Calculated properties

Within HSE06 on r2SCAN geometries, an O atom (bonded to 2 In and 1 Ga; 3.30 Å from the defect) at an O vacancy (charge 0; the missing O was bonded to 1 In, 1 Ga and 2 Zn; nearest metals In at 1.5 Å, Ga at 1.8 Å, Zn at 2.2 Å, Zn at 2.7 Å and Ga at 3.5 Å) in amorphous phase of InGaZnO$_{4}$ (3 K/ps quench) (remark: such values missed their lab check; a learned potential made the glass; includes a lasting rearrangement of the glass) is found to have an electric quadrupole coupling constant C_Q of the O-17 nucleus of 3.95 MHz.

Within r2SCAN, an O atom (bonded to 2 In and 1 Zn; to 3 In and 1 Zn without the defect; 3.03 Å from the defect) at an O vacancy holding one H (charge -1; as H on metal; the missing O was bonded to 2 In and 1 Zn; nearest metals In at 1.6 Å, In at 1.8 Å, Zn at 2.3 Å, In at 3.2 Å and In at 3.3 Å) in amorphous In-Zn oxide (In:Zn = 1:1) (remark: such values missed their lab check; a learned potential made the glass; the structure isn't a minimum in HSE06; it may ionize in a larger cell; metals trap two of the electrons, and in HSE06 such forms are almost never as stable as charge +1) is found to have an electric quadrupole coupling constant C_Q of the O-17 nucleus of 3.26 MHz and a η$_{Q}$ of 0.25.